Calculated properties

SrZn2Sb2 (P-3m1), (10-10) surface, ending in half a plane of Sr over ZnSb
functional: r2SCAN+rVV10
shift of the outer Sr atoms toward the vacuum, relative to the slab midplane: -0.20 angstrom

ZnBeS2 (Pna21), (100) surface, ending in ZnBeS2 over ZnBeS2
functional: r²SCAN
shift of the outer S atoms toward the vacuum, relative to the slab midplane: 0.10 angstrom
shift of the outer Be atoms toward the vacuum, relative to the slab midplane: -0.49 angstrom
shift of the outer Zn atoms toward the vacuum, relative to the slab midplane: -0.43 angstrom

NiPS (P2_13), (100) surface, PS-terminated, with 2 Ni beneath
functional: r²SCAN
shift of the outer S atoms toward the vacuum, relative to the slab midplane: 0.03 angstrom
shift of the outer P atoms toward the vacuum, relative to the slab midplane: 0.01 angstrom

ErRuSi (Pnma), (100) surface, Er-terminated, with Ru beneath
functional: r²SCAN
shift of the outer Er atoms toward the vacuum, relative to the slab midplane: -0.18 angstrom

Ba2IrPtZn6 (Fm-3m), (110) surface, terminated by half a layer of Zn, with Ba2IrPtZn2 beneath
functional: r²SCAN
shift of the outer Zn atoms toward the vacuum, relative to the slab midplane: -0.39 angstrom

ZrP2S7 (Fddd), (100) surface, S-terminated, with S and S beneath
functional: r2SCAN+rVV10
shift of the outer S atoms toward the vacuum, relative to the slab midplane: -0.29 angstrom

LaScF6 (Fm-3m), (110) surface, terminated by 2 F, with LaScF2 beneath
functional: r²SCAN
shift of the outer F atoms toward the vacuum, relative to the slab midplane: -0.04 angstrom

Pr3Tl5 (Cmcm), (111) surface, Tl-terminated, with Tl and Pr beneath
functional: r²SCAN
shift of the outer Tl atoms toward the vacuum, relative to the slab midplane: -0.18 angstrom